With DFT (LDA), we obtain for monoclinic Mg$_2$C$_3$ (magnesium sesquicarbide) (C2/m) a wavenumber of the lowest-lying optical phonon at the Brillouin zone centre (negative if imaginary) of 234.6 cm⁻¹. Calculations on orthorhombic MgHgS$_2$ (Pmc2$_1$) with DFT-PBEsol yield a wavenumber of the lowest-lying optical phonon at the Brillouin zone centre (negative if imaginary) of 24.70 cm⁻¹. Calculations on Na2TlInBr4 (P2/m) (+3% uniaxial strain along [100], other dimensions held) with DFT-r2SCAN yield a wavenumber of the lowest-lying optical phonon at the Brillouin zone centre (negative if imaginary) of 27.91 cm⁻¹. With r²SCAN+rVV10, we obtain for ε-molybdenum trioxide (biaxially strained by +1.5% in the (001) plane) a wavenumber of the lowest-lying optical phonon at the Brillouin zone centre (negative if imaginary) of 100.8 cm⁻¹. Calculations on rhombohedral B$_3$AlP$_2$As$_2$ (R3m) with PET-MAD-S 1.6 (machine-learned potential) yield a wavenumber of the lowest-lying optical phonon at the Brillouin zone centre (negative if imaginary) of 79.52 cm⁻¹. Calculations on rhombohedral Ba$_2$PtCu (R3m) with SevenNet-0 (machine-learned potential) yield a wavenumber of the lowest-lying optical phonon at the Brillouin zone centre (negative if imaginary) of 50.01 cm⁻¹. With DFT-r2SCAN, we obtain for α-boron suboxide (6 GPa) a wavenumber of the lowest-lying optical phonon at the Brillouin zone centre (negative if imaginary) of 389.1 cm⁻¹, an isotropic average of the lattice thermal conductivity tensor at 300 K of 278.8 W/(m K), a lattice thermal conductivity perpendicular to the c axis at 300 K of 306.0 W/(m K), a lattice contribution to the c-axis thermal conductivity at 300 K of 224.5 W/(m K) and a Tr(κ$_L$)/3 at 300 K with zero isotopic mass variance of 322.2 W/(m K). With DFT-r2SCAN, we obtain for orthorhombic CdHgZn$_2$Se$_4$ (Amm2) a wavenumber of the lowest-lying optical phonon at the Brillouin zone centre (negative if imaginary) of 23.89 cm⁻¹, an isotropic average of the lattice thermal conductivity tensor at 300 K of 2.384 W/(m K) and a Tr(κ$_L$)/3 at 300 K with zero isotopic mass variance of 2.416 W/(m K).